Task: estimate the rev-vdW-DF2 on r2SCAN+rVV10 geometries result for the reaction Te-O + NH3 → Te-NH2 + H-O of one molecule with one Te-O bond in glassy TeO2 (attack on the Te of an TeO4 unit at one 1.95 Å bond chosen for a low saddle point, leaving O shared by 2 Te with a bridging angle of 134°) (remark: barely checked against measurements; a learned potential made the glass; probably about 0.2 eV too low, to judge by coupled cluster on molecules; leaves out any barrier to the bond's final parting).
Answer: ETS (vs. free gas + empty glass) 0.74 eV and reaction barrier measured from the molecule's most stable state beside the bond 0.63 eV

Task: estimate the RPBE//r2SCAN+rVV10 result for the etch step (*NH)SiF(CH3)2 + HF(g) + NH3(g) → *NH2 + NH3(g) + SiF2(CH3)2(g) (HF breaking the last Si-N back bond, with NH3 as the proton's relay) on α-cristobalite SiO2(101) surface with 4.9 single silanols/nm² (in-plane cell area of 1.63 nm²) (remark: r2SCAN+rVV10 missed its lab check on barriers; a higher saddle may lie on the way).
Answer: energy of the transition state with respect to the infinitely separated reactants -0.11 eV and activation energy of the reverse reaction starting from the adsorbed products 0.66 eV

Q: What does rev-vdW-DF2 on r2SCAN+rVV10 geometries give for the reaction Si-C + H2S → Si-SH + H-C of one molecule with one Si-C bond in amorphous SiOCN with 11% H (modelled as Si40O40N18C10H14) (mean over 3 typical bonds) (remark: barely checked against measurements; the glass is a bond-switching model; probably about 0.2 eV too low, to judge by coupled cluster on molecules; many such bonds gave no path)?
A: The ETS (vs. free gas + empty glass) is 2.49 eV and the reaction barrier measured from the molecule's most stable state beside the bond is 2.65 eV.

Task: estimate the rev-vdW-DF2//r2SCAN+rVV10 result for the etch step (*Ge)GeBr3 + Br(g) → *Ge• + GeBr4(g) (Br• breaking the last Ge-Ge back bond; once the site has reacted with 2 HBr) on germanium (100)-(2×1) with a single hydrogen on each dimer atom (cell area 1.28 nm²) (remark: r2SCAN+rVV10 missed its lab check on barriers; a barrierless path may exist; its electronic state is in doubt; semilocal DFT tends to lower or remove radicals' barriers; without the halogen atom's spin-orbit coupling).
Answer: ETS − E_separated reactants -0.86 eV

Q: What does rev-vdW-DF2 on r2SCAN+rVV10 geometries give for the reaction Si-O + CH3OH → Si-OCH3 + H-O of one molecule with one Si-O bond in PSG with a 1:8 P:Si atomic ratio (modeled as Si32P4O74) (single site chosen for a low-energy TS and product: bond length 1.63 Å, Si under attack bound to 4 O, departing O bound to 2 Si with a bond angle of 126°) (remark: barely checked against measurements; the glass is a bond-switching model; probably about 0.2 eV too low, to judge by coupled cluster on molecules)?
A: The ETS (vs. free gas + empty glass) is 0.28 eV and the reaction barrier measured from the molecule's most stable state beside the bond is 0.66 eV.

Q: What does PBE0-D3(BJ) on r2SCAN+rVV10 geometries give for the reaction Si-C + HBr → Si-Br + H-C of one molecule with one Si-C bond in hydrogen-free silicon oxycarbide glass with 9 atomic percent carbon (simulated as Si42C10O64) (for a single site chosen for its low-energy transition state, bond length 1.97 Å, the Si under attack bound to 2 O and 2 C and the departing C to 4 Si, Si–C–Si angles to the bond 84°, 104° and 129°) (remark: barely checked against measurements; the glass is a bond-switching model; probably about 0.2 eV too low, to judge by coupled cluster on molecules)?
A: The ETS (vs. free gas + empty glass) is 1.12 eV and the reaction barrier measured from the molecule's most stable state beside the bond is 1.39 eV.

Task: estimate the r2SCAN+rVV10 result for the etch step (*Si)GeBr3 + Br(g) → *Si• + GeBr4(g) (Br• breaking the last Ge-Si back bond, from the Ge side) on Si(111) with every top Si atom bearing a single H (cell area 1.15 nm²) (remark: this method missed its lab check on barriers; a barrierless path may exist; semilocal DFT tends to lower or remove radicals' barriers; without the halogen atom's spin-orbit coupling).
Answer: ETS − E_separated reactants 0.11 eV

Task: estimate the rev-vdW-DF2 on r2SCAN+rVV10 geometries result for the reaction Si-N + HCl → Si-Cl + H-N of one molecule with one Si-N bond in glassy Si4O5N2 (one representative scissile bond of 1.73 Å making angles of 123° and 125° at N, first shells: 2 O and 2 N around the attacked Si, 3 Si around the leaving N) (remark: barely checked against measurements; a learned potential made the glass; probably about 0.2 eV too low, to judge by coupled cluster on molecules; the attacked bond doesn't fully break; a higher saddle may lie on the way).
Answer: ETS (vs. free gas + empty glass) 1.13 eV and reaction barrier measured from the molecule's most stable state beside the bond 0.65 eV

Q: What does rev-vdW-DF2 on r2SCAN+rVV10 geometries give for the reaction Si-Si + HCl → Si-Cl + H-Si of one molecule with one Si-Si bond in Si52N56H16 supercell representing Si-rich amorphous SiN:H with 13 at% H (at one 2.43 Å bond picked for a low transition state, with the attacked Si bonded to 1 H, 2 N and 1 Si, and the leaving Si to 3 N and 1 Si at angles of 91°, 98° and 145° to the bond) (remark: barely checked against measurements; the glass is a bond-switching model; probably about 0.2 eV too low, to judge by coupled cluster on molecules)?
A: The ETS (vs. free gas + empty glass) is 0.81 eV and the reaction barrier measured from the molecule's most stable state beside the bond is 1.24 eV.

Q: What does rev-vdW-DF2 on r2SCAN+rVV10 geometries give for the reaction Ge-O + HBr → Ge-Br + H-O of one molecule with one Ge-O bond in glassy GeO2 (attack at the Ge of one GeO4 unit, 1.76 Å bond taken as typical, leaving O shared by 2 Ge with a bridging angle of 116°) (remark: barely checked against measurements; a learned potential made the glass; probably about 0.2 eV too low, to judge by coupled cluster on molecules; the highest of 2 saddles; the attacked bond doesn't fully break)?
A: The ETS (vs. free gas + empty glass) is 0.58 eV and the reaction barrier measured from the molecule's most stable state beside the bond is 0.50 eV.

Q: What does r2SCAN+rVV10 give for the reaction La-O + H2 → La-H + H-O of one molecule with one La-O bond in glassy La2O3 (at one representative 2.31 Å La–O bond, attacked La coordinated by 5 O, leaving O by 4 La at 98°, 103° and 124° to that bond) (remark: barely checked against measurements; a learned potential made the glass; other bonds change too; probably about 0.2 eV too low, to judge by coupled cluster on molecules; the search is unsure in glasses with a metal; the attacked bond doesn't fully break)?
A: The ETS (vs. free gas + empty glass) is 0.78 eV and the reaction barrier measured from the molecule's most stable state beside the bond is 0.20 eV.

Q: What does r2SCAN on r2SCAN+rVV10 geometries give for the reaction Si-O + H2 → Si-H + H-O of one molecule with one Si-O bond in Si40O70 model of amorphous SiOₓ with x = 1.75 (one bond chosen for product stability, 1.63 Å long, coordination 4 O at the attacked Si and 2 Si at the leaving O, angle at that O 139°) (remark: barely checked against measurements; the glass is a bond-switching model; probably about 0.2 eV too low, to judge by coupled cluster on molecules)?
A: The ETS (vs. free gas + empty glass) is 2.38 eV and the reaction barrier measured from the molecule's most stable state beside the bond is 2.39 eV.

Q: What does PBE0-D3(BJ) on r2SCAN+rVV10 geometries give for the reaction Ge-Se + H2O → Ge-OH + H-Se of one molecule with one Ge-Se bond in amorphous GeSe (mean over 2 typical bonds) (remark: barely checked against measurements; a learned potential made the glass; probably about 0.2 eV too low, to judge by coupled cluster on molecules; many such bonds gave no path)?
A: The ETS (vs. free gas + empty glass) is 1.59 eV.

Task: estimate the PBE0-D3(BJ) on r2SCAN+rVV10 geometries result for the reaction Si-CH3 + HBr → Si-Br + CH4 of one molecule with one Si-CH3 bond in porous low-k organosilicate glass (SiCOH) with two methyl groups per three Si atoms (simulated as Si27C18O45H54) (a single 1.84 Å bond, picked for its low TS energy, between the attacked Si (bound to 3 O, 1 C) and the leaving C (bound to 3 H, 1 Si, angles to the bond 111°, 111°, 111°)) (remark: barely checked against measurements; the glass is a bond-switching model; probably about 0.2 eV too low, to judge by coupled cluster on molecules).
Answer: ETS (vs. free gas + empty glass) 1.34 eV and reaction barrier measured from the molecule's most stable state beside the bond 1.78 eV

Q: What does r2SCAN+rVV10 give for the reaction Si-N + H2 → Si-H + H-N of one molecule with one Si-N bond in a-SiCN:H (21 at.% H, Si46N32C26H28) (lowest of all such bonds tested) (remark: barely checked against measurements; the glass is a bond-switching model; this glass's gap and easiest reactions may be those of defects; probably about 0.2 eV too low, to judge by coupled cluster on molecules)?
A: The ETS (vs. free gas + empty glass) is 1.16 eV.

Task: estimate the r2SCAN on r2SCAN+rVV10 geometries result for the reaction Al-O + H2 → Al-H + H-O of one molecule with one Al-O bond in glassy Al2SiO5 (at one representative 1.87 Å Al–O bond, attacked Al coordinated by 5 O, leaving O by 4 Al at 84°, 123° and 138° to that bond) (remark: barely checked against measurements; a learned potential made the glass; probably about 0.2 eV too low, to judge by coupled cluster on molecules; the search is unsure in glasses with a metal).
Answer: ETS (vs. free gas + empty glass) 2.91 eV and reaction barrier measured from the molecule's most stable state beside the bond 2.56 eV

Task: estimate the r2SCAN on r2SCAN+rVV10 geometries result for the reaction Si-Si + HCl → Si-Cl + H-Si of one molecule with one Si-Si bond in a-Si:H (10% H, H12Si108 cell) (at a representative 2.29 Å bond whose attacked Si binds 1 H and 3 Si and whose leaving Si binds 4 Si at 103°, 113° and 123° to the bond) (remark: barely checked against measurements; a learned potential made the glass; some cells of the glass have a lower form; probably about 0.2 eV too low, to judge by coupled cluster on molecules; the attacked bond doesn't fully break).
Answer: ETS (vs. free gas + empty glass) 1.36 eV

Task: estimate the rev-vdW-DF2 on r2SCAN+rVV10 geometries result for the reaction W-O + H2S → W-SH + H-O of one molecule with one W-O bond in amorphous WO3 (mean over 3 typical bonds) (remark: barely checked against measurements; a learned potential made the glass; its cells are open ones, with large voids; probably about 0.2 eV too low, to judge by coupled cluster on molecules; the search is unsure in glasses with a metal; at some sites the attacked bond doesn't fully break; at some sites a higher saddle may lie on the way).
Answer: ETS (vs. free gas + empty glass) 0.64 eV

Task: estimate the PBE0-D3(BJ) on r2SCAN+rVV10 geometries result for the reaction Si-Si + H2 → Si-H + H-Si of one molecule with one Si-Si bond in Si44O66 model of amorphous SiOₓ with x = 1.5 (typical-bond average, N = 2) (remark: barely checked against measurements; the glass is a bond-switching model; probably about 0.2 eV too low, to judge by coupled cluster on molecules).
Answer: ETS (vs. free gas + empty glass) 2.26 eV and reaction barrier measured from the molecule's most stable state beside the bond 2.21 eV

Q: What does PBE0-D3(BJ) on r2SCAN+rVV10 geometries give for the reaction S-S + HBr → S-Br + H-S of one molecule with one S-S bond in glassy GeS2 (lowest of all such bonds tested) (remark: barely checked against measurements; a learned potential made the glass; probably about 0.2 eV too low, to judge by coupled cluster on molecules)?
A: The ETS (vs. free gas + empty glass) is 0.75 eV.

Q: What does r2SCAN+rVV10 give for the reaction Mg-O + H2 → Mg-H + H-O of one molecule with one Mg-O bond in amorphous MgSiO3 (at one 2.21 Å bond picked as typical, with the attacked Mg bonded to 5 O, and the leaving O to 2 Si and 1 Mg at angles of 90° and 120° to the bond) (remark: barely checked against measurements; a learned potential made the glass; other bonds change too; probably about 0.2 eV too low, to judge by coupled cluster on molecules; the search is unsure in glasses with a metal; the highest of 2 saddles)?
A: The ETS (vs. free gas + empty glass) is 2.58 eV and the reaction barrier measured from the molecule's most stable state beside the bond is 2.65 eV.

Task: estimate the PBE0-D3(BJ) on r2SCAN+rVV10 geometries result for the reaction Si-C + H2S → Si-SH + H-C of one molecule with one Si-C bond in amorphous organosilicate dielectric (SiCOH) with a CH2 bridge fraction of 0.25 (model composition Si32C16O48H32) (a single 1.85 Å bond, picked for its low TS energy, between the attacked Si (bound to 2 O, 2 C) and the leaving C (bound to 2 H, 2 Si, angles to the bond 106°, 111°, 114°)) (remark: barely checked against measurements; the glass is a bond-switching model; probably about 0.2 eV too low, to judge by coupled cluster on molecules).
Answer: ETS (vs. free gas + empty glass) 1.79 eV and reaction barrier measured from the molecule's most stable state beside the bond 2.40 eV

Task: estimate the r2SCAN+rVV10 result for the reaction Ti-O + NH3 → Ti-NH2 + H-O of one molecule with one Ti-O bond in glassy SrTiO3 (at one 1.92 Å bond picked as typical, with the attacked Ti bonded to 5 O, and the leaving O to 3 Ti and 2 Sr at angles of 84°, 92°, 102° and 114° to the bond) (remark: barely checked against measurements; a learned potential made the glass; other bonds change too; probably about 0.2 eV too low, to judge by coupled cluster on molecules; the search is unsure in glasses with a metal; the attacked bond doesn't fully break).
Answer: ETS (vs. free gas + empty glass) 2.03 eV

Task: estimate the PBE0-D3(BJ) on r2SCAN+rVV10 geometries result for the reaction Al-O + H2O → Al-OH + H-O of one molecule with one Al-O bond in glassy LaAlO3 (lowest of all such bonds tested) (remark: barely checked against measurements; a learned potential made the glass; probably about 0.2 eV too low, to judge by coupled cluster on molecules; the search is unsure in glasses with a metal; the molecule may have easier ways to react; the attacked bond doesn't fully break; the energy may include a settling of the glass).
Answer: ETS (vs. free gas + empty glass) -0.39 eV